DFT results

crystal  space group  functional  remark  result  experiment
orthorhombic CuPt3O6  Cmmm, no. 65  DFT-r2SCAN  -  volume per atom 11.2 Å³/atom  -
hexagonal ErAuSn  P63mc, no. 186  DFT-HSE06  4f levels left out  computed band gap 0.00 eV  -
BaYCuFeO5  P4mm  r2SCAN+U  -  maximum local spin magnetic moment μ_spin within a sphere 3.71 μB  -
Ni2MnSnO6  R3  r2SCAN+U  -  ab-plane hole mass 6.0 mₑ; mh* along c 4.5 mₑ  -
Li6Be3(BO3)4  P-1  DFT-r2SCAN  -  effective mass of electrons (7° from the normal to the a–c plane) 0.56 mₑ; electron effective mass along a direction 4° from [100] 0.86 mₑ; me* at 15° from c 1.0 mₑ  -
Ta5Ru3  Cmmm  DFT-r2SCAN  -  absorptive part ε2 of the interband dielectric function averaged from 800 to 2500 nm 42  -
tetragonal Sc4Fe3In16  P4/mmm, no. 123  DFT-r2SCAN  -  Sc 3d partial density of states at the Fermi level per eV per Sc atom 0.63; Fe 3d partial density of states at the Fermi level per eV per Fe atom 1.02; In 5s partial density of states at the Fermi level per eV per In atom 0.056; In 5p partial density of states at the Fermi level per eV per In atom 0.19  -
InMoSbO6  P42nm  DFT-r2SCAN  -  ab-plane hole mass 7.0 mₑ; mh* along c 24 mₑ  -
TiV2Se4S2  P3m1  r2SCAN+rVV10  -  electric field gradient Vzz at Ti -5.34 ×10²¹ V/m²; Ti quadrupolar asymmetry parameter ηQ 0.00; Ti NQCC (absolute value) 31.9 MHz; highest NQR transition frequency for Ti 6.83 MHz  -
hexagonal Sr5O(AsO4)3  P63/m, no. 176  DFT-r2SCAN  -  average electron effective mass 30.00 mₑ  -
YMgZr2  P4mm  DFT-r2SCAN  -  L* (CIELAB colour) 82; CIE a* 0.00; CIE 1976 b* coordinate 5; C*ab 5  -
tetragonal Sr2Ag5Ga2  P4/mmm, no. 123  DFT-r2SCAN  -  volume per atom 22.3 Å³/atom  -
monoclinic RbSH  P21/m, no. 11  r2SCAN+SOC  -  VB spin splitting 0.00 meV; valence-band spin-splitting strength αv 0.00 eV Å; CB spin splitting 0.00 meV; coefficient α of the linear-in-k spin splitting in the conduction band 0.00 eV Å  -
orthorhombic CoSbO4  Cmmm, no. 65  r2SCAN+SOC  -  VB spin splitting 0.00 meV; valence-band spin-splitting strength αv 0.00 eV Å; CB spin splitting 0.00 meV; coefficient α of the linear-in-k spin splitting in the conduction band 0.00 eV Å  -
monoclinic PdPt2Te4  C2/m, no. 12  DFT-r2SCAN  -  absorptive part of the interband relative permittivity at 3 eV 7.8; absorptive part of the interband relative permittivity at 5 eV 8.3  -
tetragonal Mg2MnO4  P4122, no. 91  r2SCAN+U  -  formation energy -2.60 eV atom⁻¹  -
orthorhombic LuCoSn  Pnma, no. 62  DFT-r2SCAN  -  average partial charge on lutetium by Bader partitioning 1.54 e; average partial charge on cobalt by Bader partitioning -0.64 e; average partial charge on tin by Bader partitioning -0.90 e  -
cubic BaAg4Cu3F12  Im-3, no. 204  r2SCAN+U  -  highest NQR transition frequency for Cu 34.2 MHz; electric field gradient Vzz at F 7.72 ×10²¹ V/m²; F quadrupolar asymmetry parameter ηQ 0.80  -
Y2Pt2Cu  Immm  DFT-r2SCAN  -  average Bader volume of Y 15.4 Å³; average Bader volume of Pt 26.4 Å³; average Bader volume of Cu 16.8 Å³  -
Pt2Mo-type VNi2  Immm, no. 71  DFT-r2SCAN  -  V 3d partial density of states at the Fermi level per eV per V atom 1.06; Ni 3d partial density of states at the Fermi level per eV per Ni atom 0.59  -
rhombohedral Tl3Sc3PaSe8  R-3m, no. 166  r2SCAN+rVV10  -  dNN(Sc–Se) 2.73 Å; dNN(Pa–Se) 2.85 Å; dNN(Tl–Se) 3.27 Å  -
monoclinic Cu2HgSiTe2S2  C2, no. 5  DFT-r2SCAN  -  mh at 23° to the (001) plane normal 0.18 mₑ; hole effective mass along the b axis 0.55 mₑ; hole effective mass along a direction 3° from [10−1] 2.5 mₑ  -
K2S3O6  Pnma  DFT-r2SCAN  -  formation energy -1.60 eV atom⁻¹  formation enthalpy -1.5812 eV/atom (K5_1 type, 298 K)
monoclinic Tl2CdNpS4  P2/m, no. 10  r2SCAN+rVV10  -  formation energy -1.06 eV atom⁻¹  -